r2SCAN+rVV10 shifted to the HSE06 gap predicts that vacancy-ordered double perovskite Tl2ZrCl6 (Fm-3m) has a lowest photon energy with direct absorption coefficient α_dir ≥ 10 μm⁻¹ of 5.06 eV, an α_direct at λ = 589 nm of 0.00 per μm and a theoretical maximum power conversion efficiency of a 0.5 μm thick solar cell from direct absorption of 0.0 %.
r2SCAN+rVV10 predicts that Rb2Sc2Sb2S (I4/mmm) has a real part ε_1 of the complex permittivity for 633 nm light of 8.4 and a dielectric loss factor ε″ at 633 nm wavelength of 6.4.
DFT (r2SCAN) predicts that rhombohedral CInTi₂ (No. 166) has an ε_2^inter(0.5 eV) of 27, an ε_2^inter(0.75 eV) of 34, an ε_2^inter(1 eV) of 30, an ε_2^inter(1.25 eV) of 20, an ε_2^inter(1.5 eV) of 20 and an ε_2^inter(2 eV) of 21.
DFT (r2SCAN) gives Ag3Bi3SnS8 (R-3m) an electric field gradient V_zz at Ag of -0.66 ×10²¹ V/m², a silver electric field gradient (EFG) asymmetry parameter of 0.28, an electric field gradient V_zz at Bi of 6.34 ×10²¹ V/m², a bismuth electric field gradient (EFG) asymmetry parameter of 0.35, a size of the Bi NMR quadrupolar coupling C_Q of 64.7 MHz and a Bi NQR frequency ν_NQR (highest line) of 10.7 MHz.
r2SCAN+rVV10 predicts that triclinic C₁₂H₁₄O₂S (No. 2) has a bulk-to-shear modulus ratio of 1.96, a v_l of 3.90 km s⁻¹, a transverse speed of sound of 2.15 km s⁻¹, a Debye velocity of 2.40 km s⁻¹, a Θ_D of 345 K and a κ_L,min of 1.1 W/mK.
DFT (r2SCAN) predicts that hexagonal Ir₃Th₇ (No. 186) has a L* of 86, a color coordinate a* of -2, a b* coordinate in CIELAB colour space of 11 and a C* (CIELAB color) of 11.
r2SCAN+rVV10 shifted to the HSE06 gap predicts that SrYAgTe2S (Cmcm) has a long-wavelength limit of the optical refractive index n_∞ of 2.74, a high-frequency dielectric constant of 7.52, a RI at 589 nm of 3.14, a long-wavelength refractive-index anisotropy of 0.114, a birefringence Δn at 589 nm of 0.345 and a lowest photon energy with direct absorption coefficient α_dir ≥ 1 μm⁻¹ of 2.14 eV.
DFT (r2SCAN) predicts that tetragonal Co₂PtRh (No. 123) has an absolute local spin moment on Co including SOC of 2.21 μB, an absolute local spin moment on Rh including SOC of 0.95 μB, an absolute local spin moment on Pt including SOC of 0.35 μB and a total spin moment (SOC included) of 5.45 μB per formula unit.
r2SCAN+rVV10 gives monoclinic C₈H₄Br₃N (No. 14) a d_NN(H–N) of 1.01 Å, a d_NN(C–H) of 1.08 Å, a smallest carbon–carbon separation d_min of 1.37 Å, a d_NN(C–N) of 1.37 Å and a d_NN(C–Br) of 1.87 Å.
DFT (r2SCAN) predicts that Au3Zn2Al2 (C2/m) has a per-atom electron population of the occupied Au(5d) states of 9.7, a centre of gravity of the occupied Au 5d states with respect to the Fermi energy of -5.72 eV, a per-atom electron population of the occupied Zn(3d) states of 10, a centre of gravity of the occupied Zn 3d states with respect to the Fermi energy of -7.91 eV, a per-atom electron population of the occupied Al(3p) states of 2.5 and a centre of gravity of the occupied Al 3p states with respect to the Fermi energy of -4.19 eV.
r2SCAN+U predicts that rhombohedral Cu₂IrK₂O₆ (No. 166) has a spectral reflectance R(λ) at 450 nm of 37 %, a spectral reflectance R(λ) at 550 nm of 34 %, a spectral reflectance R(λ) at 633 nm of 43 % and a spectral reflectance R(λ) at 650 nm of 45 %.
DFT (r2SCAN) predicts that tetragonal Mg₂Sb (No. 139) has a bulk modulus K of 50 GPa.
DFT (r2SCAN) gives monoclinic AlNi₃YZn (No. 10) a spectral reflectance R(λ) at 450 nm of 51 %, a spectral reflectance R(λ) at 550 nm of 59 %, a spectral reflectance R(λ) at 633 nm of 60 % and a spectral reflectance R(λ) at 650 nm of 60 %.
r2SCAN+U gives La4MnSi3O13 (P63) a magnetic moment per atom of 0.24 Bohr magnetons per atom.
DFT (r2SCAN) gives rhombohedral CdO₆RhSr₃ (No. 167) a per-atom electron population of the occupied Cd(4d) states of 9.9, a Cd 4d-band center vs. VBM (occupied states) of -7.73 eV, a per-atom electron population of the occupied Rh(4d) states of 7.0, a Rh 4d-band center vs. VBM (occupied states) of -3.38 eV, a per-atom electron population of the occupied O(2p) states of 5.2 and an O 2p-band center vs. VBM (occupied states) of -2.87 eV.
r2SCAN+rVV10 shifted to the HSE06 gap predicts that monoclinic Br₂Se₂Th (No. 12) has a refractive index at 53° from [001] at a wavelength of 589 nm of 2.20, a n (E ∥ b, λ = 589 nm) of 2.28 and a real part of the refractive index at 589 nm with the electric field 32° off the a axis of 2.50.
DFT (r2SCAN) gives cubic CoHfMgRh (No. 216) a d_NN(Hf–Co) of 2.71 Å, a d_NN(Mg–Co) of 2.71 Å and a d_NN(Mg–Rh) of 2.71 Å.
DFT (r2SCAN) gives orthorhombic Ca₂O₃Zn (No. 36) an elastic stiffness C44 of 59.5 GPa, an elastic stiffness C55 of 53.7 GPa and an elastic stiffness C66 of 15.3 GPa.
r2SCAN + SOC gives monoclinic C₁₀H₁₁BrClNO₃ (No. 4) a spin splitting of the valence band of 40 meV, a coefficient α of the SOC-induced valence-band spin splitting of 0.25 eV Å and a conduction-electron spin splitting of 3 meV.
DFT (r2SCAN) predicts that tetragonal Al₅Co₂Hf₂Mn (No. 127) has a Hf 5d projected DOS at the Fermi level (states/eV per Hf atom) of 0.50, a Mn 3d projected DOS at the Fermi level (states/eV per Mn atom) of 1.02, a Co 3d projected DOS at the Fermi level (states/eV per Co atom) of 0.53 and an Al 3p projected DOS at the Fermi level (states/eV per Al atom) of 0.18.
DFT (r2SCAN) predicts that Sr2Cu3Al6 (P-62m) has an electric field gradient V_zz at Sr of -0.37 ×10²¹ V/m², a strontium electric field gradient (EFG) asymmetry parameter of 0.00, a size of the Sr NMR quadrupolar coupling C_Q of 2.71 MHz, a Sr NQR frequency ν_NQR (highest line) of 0.452 MHz, an electric field gradient V_zz at Cu of -1.25 ×10²¹ V/m² and a copper electric field gradient (EFG) asymmetry parameter of 0.76.
r2SCAN+rVV10 gives Zr3SbS8 (R-3m) a d_NN(Zr–S) of 2.57 Å and a d_NN(Sb–S) of 2.59 Å.
hybrid DFT (HSE06) gives KMgNiAtO6 (P312) a calculated E_g^dir of 2.43 eV and a calculated band-gap energy (incl. SOC) of 2.46 eV.
DFT (r2SCAN) predicts that Heusler InNi₂Zr has a L* of 71, a color coordinate a* of 6, a b* coordinate in CIELAB colour space of -2 and a C* (CIELAB color) of 7.
DFT (r2SCAN) predicts that orthorhombic Cu₂NbPd (No. 59) has an unscreened plasma frequency of 3.85 eV, an rms electron group velocity at E_F of 3.83 ×10⁵ m/s, a ρλ of 13.4 ×10⁻¹⁶ Ω m², a minimum plasma frequency of 2.76 eV, a maximum plasma frequency of 4.91 eV and a ρ_0λ along the best axis of 8.61 ×10⁻¹⁶ Ω m².
DFT (r2SCAN) gives tetragonal BaRh₂Sn₂ (No. 129) an ε_2^inter(0.5 eV) of 73, an ε_2^inter(0.75 eV) of 48, an ε_2^inter(1 eV) of 44, an ε_2^inter(1.25 eV) of 26, an ε_2^inter(1.5 eV) of 15 and an ε_2^inter(2 eV) of 15.
DFT (r2SCAN) gives tetragonal Fe₃Ru (No. 123) an unscreened plasma frequency of 4.67 eV, an rms electron group velocity at E_F of 3.91 ×10⁵ m/s, a ρλ of 10.2 ×10⁻¹⁶ Ω m², a minimum plasma frequency of 4.29 eV, a maximum plasma frequency of 4.85 eV and a ρ_0λ along the best axis of 9.36 ×10⁻¹⁶ Ω m².
DFT (r2SCAN) gives Cu2O(PO4) (Pnnm) an energy above the convex hull of 38 meV per atom, an atomization energy per atom of 4.59 eV per atom and a ρ of 4.12 g/cm³.
r2SCAN+rVV10 predicts that Cm2Cu2I (P-6m2) has a formation energy per atom including spin-orbit coupling of -0.546 eV per atom and a density of states at the Fermi energy including spin-orbit interaction of 0.46 per eV per atom.
DFT (r2SCAN) gives orthorhombic Fe₃Pd₃Rh₂ (No. 47) a mean atomic volume of 14.0 Å³/atom.
DFT (r2SCAN) gives LaRh2GaSb (P4/nmm) a ratio of absorption cross-section to particle volume for a small sphere suspended in water at wavelengths of 400 to 700 nm of 19 μm²/μm³ and a ratio of absorption cross-section to particle volume for a small sphere suspended in water at wavelengths of 700 to 1350 nm of 7.5 μm²/μm³.
r2SCAN+rVV10 gives AgBiGeTe3 (P21/m) an Ag 4d projected DOS at the Fermi level (states/eV per Ag atom) of 0.009, a Bi 6s projected DOS at the Fermi level (states/eV per Bi atom) of 0.002, a Bi 6p projected DOS at the Fermi level (states/eV per Bi atom) of 0.045, a Ge 4s projected DOS at the Fermi level (states/eV per Ge atom) of 0.035, a Ge 4p projected DOS at the Fermi level (states/eV per Ge atom) of 0.022 and a Te 5s projected DOS at the Fermi level (states/eV per Te atom) of 0.002.